Computed values

Formula & Case & Functional & Remark & Result \\
\hline
clean W(110) single-crystal surface & ordered monolayer of the phosphonic acid C10H6F17O3P (R-PO(OH)2 → RPO3H* + ½ H2, R = 1H,1H,2H,2H-perfluorodecyl) & optB88-vdW on rev-vdW-DF2 geometries & this kind of calculation missed its lab check & grafting density giving the lowest per-molecule energy (of 2.36, 2.83 and 3.54) 3.54 molecules/nm² \\
interstitial H near the interface of Si₀.₇₅Ge₀.₂₅ strained to Si(001) & 4.1 Å deep in the Si from interface 1, bonds to 2 Si at charge +1 vs. 1 Si at charge -1 & HISS & one site in one model; a metastable level in HSE06; the same calculation in HSE06 missed its lab check & Et − Ev (0/-1), Si₀.₇₅Ge₀.₂₅ 0.65 eV \\
AlMe3 adsorbed on amorphous SiO2 with 4.1 F per nm² & coverage 0.69 per nm², reacted: split into AlC2H6 (on F and O) and CH3 (on Si), 1 Al-C bond opened & RPBE-D3//r²SCAN+rVV10 & not checked against measurements; one small patch, and a learned potential made the glass; counts from the monomer, though the vapour can be largely dimers; the surface is metastable, as it has a lower form; other products may be lower & reactive adsorption energy from the gas (negative if exothermic) -2.11 eV \\
amorphous HfO₂ with 6.7 OH/nm² & reaction [C2H5S]* + HfCp(NMe2)3 → NMe2* + [C2H5S]Hf(C5H5)(NMe2)2 (HfCp(NMe2)3 = (cyclopentadienyl)tris(dimethylamido)hafnium) at a full inhibitor layer of ethanethiol (bound by EtSH + OH* → C2H5S* + H2O; 3.3 per nm²), A = 1.19 nm² per cell & ωB97M-V//r²SCAN+rVV10 & not checked against measurements; an unconfirmed saddle; one patch of a glass that a learned potential made & transition-state level, with the zero of energy at the separated reactants 0.27 eV; ETS − EIS, with the adsorbed state as initial state (IS) 1.32 eV \\
(0001) surface of β-Si₃N₄ with NH₂ and NH coverages of 6.0 and 6.0 nm⁻² & surface N atom (bonded to H and Si, and to Hf of the adsorbate; accepting an H bond from N; 0.1 Å above the adsorbate-free surface's top heavy atom) beside the adsorbed product of the step N-Hf(NH2)(NEtMe)2* + NH3 → N-Hf(NH2)2(NEtMe)* + HNEtMe (earlier: Hf(NEtMe)4 binds at N-H and loses NEtMe as HNEtMe, then NH3 replaces the grafted group's NEtMe with NH2, releasing HNEtMe), at a coverage of 0.67/nm² & PBEsol ΔSCF on r²SCAN+rVV10 geometries & its lab check passed, but had no case like this; the product may have lower forms & binding energy Eb of the nitrogen 1s level with respect to the vacuum level of the surface without adsorbates (calibrated to one measured line) 400.49 eV; N 1s core-level shift with respect to the substrate line -0.06 eV \\
amorphous Ga-Zn oxide (Ga:Zn = 1:1) & O vacancy (charge +1; the missing O was bonded to 1 Ga and 2 Zn; nearest metals Zn at 1.6 Å, Zn at 2.0 Å, Ga at 2.8 Å, Ga at 3.2 Å and Ga at 3.4 Å) & HSE06 on r²SCAN geometries & not checked against measurements; a learned potential made the glass; this form is never the stable one in HSE06 & second-moment width √M2 of the full In, Ga and H ESR hyperfine envelope 3.2 mT; overall ESR hyperfine broadening from In, Ga and H nuclei (standard deviation σ, single dominant nucleus excluded) 2.7 mT; normalized participation ratio of the spin density (~160-atom cell) 0.032 \\
Si(100)-(2×1):H with one H bonded to each Si of every dimer & band of the umbrella of CH3 bonded to C (one mode per cell) at the reacting site after the step Si-H* + Si(nPr)(OMe)3 → Si-Si(nPr)(OMe)2* + MeOH, in-plane cell area of 1.2 nm² & rev-vdW-DF2 & not checked against measurements; the product may have lower forms & surface-normal component of the infrared intensity per cell 0.7 km/mol \\
gas-phase dissociative ionization e⁻ + ZrF4(NHMe2) → ZrF3(NHMe2) + F⁺ + 2 e⁻ & - & r²SCAN-D4//ωB97X-D3(BJ) & not checked against measurements & Eth (thermochemical, 0 K) 24.26 eV \\